Simulation summary

crystal  space group  case  theory  remark  result
cubic Pb  Fm-3m  slip by 1/2[1-10] on the (110) plane  PBEsol on r2SCAN geometries  not checked against measurements  unstable stacking fault energy (relaxed only along the normal) 181 mJ/m²
bare Cu(111)  -  C atom (bonded to 2 H and O, and to Cu of the surface) of intact adsorbed HCHO, coverage 1.14 per nm²  PBEsol ΔSCF on r2SCAN+rVV10 geometries  not checked against measurements  core-level C 1s binding-energy shift (relative to C bonded to 2 H and O in gaseous HCHO, after adding the adsorbate-free surface's work function) -5.29 eV
a-InGaZnO4 model prepared by cooling at 3 K/ps  -  O atom (bonded to 2 Ga and 1 Zn; 2.80 Å from the defect) at interstitial H (charge -1; as H on metal; nearest metals In at 1.7 Å, Zn at 2.5 Å, Ga at 2.7 Å, Ga at 2.7 Å and Ga at 3.6 Å)  LAK on r2SCAN geometries  such values missed their lab check; a learned potential made the glass; usually not the lowest form at this charge; includes a lasting rearrangement of the glass  quadrupole coupling C_Q of ¹⁷O 4.41 MHz
sublimation 1/2 Ti2(C6H15NSi)2(NMe2)4(s) → TiC10H27N3Si(g) (C6H15NSi has SMILES CC(C)(C)[Si](C)(C)[N-2])  -  molecular crystal, space group P21/c, 2 formula units per primitive cell  r2SCAN+rVV10//rev-vdW-DF2  the same calculation in rev-vdW-DF2 missed its lab check on differences between like compounds  static sublimation energy (no vibrations) 308.4 kJ/mol; sublimation enthalpy at 298 K 304.4 kJ/mol
gaseous Mo(acac)⁻  -  quintet, anion of: (acetylacetonato)molybdenum  PBE0-D3(BJ)//ωB97X-D3(BJ)  a ground state's spin is unsure  electronic energy of the septet relative to the quintet 0.15 eV
rutile TiO2 supercell (8 formula units) with 1 Hf substituting for Ti  -  (110) film at -2% biaxial strain, space group C2/m, the ideal rutile cell's axes a ≤ b  PBEsol on r2SCAN+rVV10 geometries  this method missed its lab check; for one orientation of the dopants  optical permittivity along a 6.81; optical permittivity along b 6.81; optical permittivity along c 8.04
orthorhombic titanium silicide TiSi  Pnma  F in an interstitial position, under 1 bar each of HF and H2, if no compound forms  r²SCAN  not checked against measurements  log10 of the solubility in F atoms per host atom (100 °C) -34.9; log10 of the solubility in F atoms per host atom (400 °C) -21.6; log10 of the solubility in F atoms per host atom (800 °C) -15.3
α-cristobalite SiO2(101) with 4.9 single silanols per nm²  -  reaction O-SiH2I* + OH → O-SiH2(OH)* + I (ligand's substitution by a radical; following O-H* + SiH2I2 → O-SiH2I* + HI; the grafted Si is bonded to one O of the surface), 1.63 nm² cell  r2SCAN+rVV10  -  zero-point correction to the reaction energy (from the separated reactants to the separated products) 0.15 eV
gas-phase ion-pair formation e⁻ + Rh(iPr-amd)(CO)2 → Rh(iPr-amd)(CO)⁻ + CO⁺ + e⁻  -  iPr-amd: N,N'-diisopropylacetamidinato  ωB97M-V//ωB97X-D3(BJ)  not checked against measurements  thermochemical threshold energy at 0 K 15.12 eV
the reaction IrO(Me-amd)* → IrO* + Me-amd* on Ir(111)  -  Me-amd: N,N'-dimethylacetamidinate  RPBE//rev-vdW-DF2  -  activation barrier from the adsorbed reactant 0.13 eV
gaseous Ti(NMe2)4(py)  -  py: pyridine  PBE0-D3(BJ)  -  dipole moment 4.19 D; HOMO energy -5.12 eV; calculated HOMO-LUMO gap 3.81 eV; zero-point energy 1094.7 kJ/mol; standard entropy at 298 K 702 J/(mol K); harmonic wavenumber of the strongest infrared band 2944 cm-1
the gas-phase reaction Al(CH3CH(CH2)CH3)2(iPr-amd) → Al(CH3CH(CH2)CH3)(iPr-amd)(CH3) + CH3CHCH2  -  iPr-amd: N,N'-diisopropylacetamidinate  ωB97M-V//PBE0-D3(BJ)  this method missed its lab check on main-group barriers  activation enthalpy at 298 K (one step) 233.1 kJ/mol